r2SCAN-D4//ωB97X-D3(BJ) predicts that the gas-phase dissociative ionization e⁻ + Sn(NHMe)(NEtMe) → Sn(NHMe)⁺ + NEtMe + 2 e⁻ (remark: not checked against measurements) has a thermochemical threshold energy at 0 K of 9.00 eV. r2SCAN predicts that a Ga atom (neighbours O at 1.94, 1.94, 1.98, 1.99, 2.02 and 2.11 Å; nearest metal Ga at 2.77 Å; 2.63 Å from the defect) at interstitial H (charge 0; as a hydroxyl; nearest metals Ga at 2.1 Å, Ga at 2.5 Å, Ga at 2.6 Å, Ga at 3.0 Å and Ga at 3.0 Å) in Ga2O3 in the amorphous phase (remark: a learned potential made the glass; it may ionize in a larger cell; this form is never the stable one in HSE06) has a net s spin on the atom (in its PAW sphere) of 0.005 electrons, a net p spin on the atom (in its PAW sphere) of 0.002 electrons and a net d spin on the atom (in its PAW sphere) of 0.000 electrons. rev-vdW-DF2 predicts that OCHC(O)O/Cu(111) has a shortest bond from adsorbate O to surface Cu of 1.99 Å, a longest O-C bond length within the adsorbate of 1.27 Å, a C-H bond length within the adsorbate of 1.11 Å and a C-C bond length within the adsorbate of 1.54 Å. PBEsol predicts that polar o-ZrO2 with 3.12% of the cations replaced by Ba and 1.56% of the O sites left vacant as compensation ((001) epitaxial film, biaxial strain of +2%, alloy modelled by one Zr31BaO63 SQS, spatially uniform switching where the spacer layers turn polar and the polar layers turn into spacers) (remark: the same calculation in r2SCAN+rVV10 missed its lab check; real films switch at far lower fields) has an intrinsic coercive field from the path's steepest slope (forward) of 15.5 MV/cm and an intrinsic coercive field from the path's steepest slope (backward) of 15.7 MV/cm. HSE06 on r2SCAN geometries predicts that an O atom (bonded to 2 In, 1 Ga and 1 Zn; 3.04 Å from the defect) at an O vacancy holding two H (charge +2; as one H on metal and a hydroxyl; the missing O was bonded to 2 In, 1 Ga and 1 Zn; nearest metals In at 1.6 Å, Ga at 2.4 Å, In at 2.5 Å, Zn at 2.8 Å and In at 3.7 Å) in amorphous In-Ga-Zn oxide (In:Ga:Zn = 4:1:1) (remark: such values missed their lab check; a learned potential made the glass; the sign means little, as η is near 1) has a quadrupole coupling C_Q of ¹⁷O of 2.07 MHz. HISS gives the Cu_{Ge} defect in germanium-I (μ_tot(q = -1) = 2 μB, μ_tot(q = -2) = 1 μB) (remark: the spin is unsure; such values missed their lab check) an emission width at 0 K (electron capture at charge -1) of 0.09 eV and an emission width at 0 K (hole capture at charge -2) of 0.04 eV. r2SCAN gives the Cr_{Si} defect in β-silicon nitride a unpaired electrons (charge +1) of 1, a unpaired electrons (charge 0) of 2, a unpaired electrons (charge -1) of 3, a unpaired electrons (charge -2) of 4, a local moment on the Cr atom (charge +1, in its PAW sphere) of 1.06 μB and a local moment on the Cr atom (charge 0, in its PAW sphere) of 1.77 μB. r2SCAN+rVV10 predicts that the reaction Ru(tmm)(CO)3 → C7H5O3Ru* + H* (by C-H scission; Ru(tmm)(CO)3 = tricarbonyl(trimethylenemethane)ruthenium) on OH-terminated a-MoO3 (4.1 OH/nm²) as a model for molybdenum native oxide (1.46 nm² surface unit cell) (remark: one patch of a glass that a learned potential made; other bonds change too) has a length of the new H-O bond in the product of 1.00 Å and a length of the new C-O bond in the product of 1.35 Å. HSE06 predicts that an interstitial vanadium atom in zinc-blende SiGe in F-43m (ordered alloy, lowest-energy configuration for each charge state) (remark: not checked against measurements) has a change in formation energy at a hydrostatic volume change of -1.5% (charge +2, Fermi level at the valence band top) of 87 meV, a change in formation energy at a hydrostatic volume change of +1.5% (charge +2, Fermi level at the valence band top) of -83 meV, a change in formation energy at -2% biaxial strain in the (001) plane in the most favourable orientation (charge +2, Fermi level at the valence band top) of 350 meV, a change in formation energy at +2% biaxial strain in the (001) plane in the most favourable orientation (charge +2, Fermi level at the valence band top) of 206 meV, a change in formation energy at -1% strain under uniaxial stress along [110] in the most favourable orientation (charge +2, Fermi level at the valence band top) of 178 meV and a change in formation energy at +1% strain under uniaxial stress along [110] in the most favourable orientation (charge +2, Fermi level at the valence band top) of 48 meV. optB88-vdW//rev-vdW-DF2 gives CH3C(O)O/Ni(111) (remark: the same calculation in rev-vdW-DF2 missed its lab check) a formation energy (against CH4(g), H2O(g) and H2(g)) of 1.24 eV. r2SCAN-D4/SMD//B3LYP-D4 with 12 explicit outer waters gives the acid ionization [As(H2PO4)(OH)2](aq) ⇌ H⁺(aq) + [As(HPO4)(OH)2]⁻(aq) (ligand, in any protonation state: phosphate) (remark: the same calculation in ωB97M-V/SMD missed its lab check; the method's mean absolute error on like measurements is 2.6 log units) a pKa at 25 °C of -1.3. ωB97M-V//r2SCAN+rVV10 gives tetrakis(tert-butoxo)hafnium adsorbed on a-TiO2 with an OH site density of 4.1 sites/nm² (1.46 nm² surface unit cell) (remark: not checked against measurements; crowded by its periodic images; one patch of a glass that a learned potential made) a molecular adsorption energy (negative if bound) of -2.58 eV.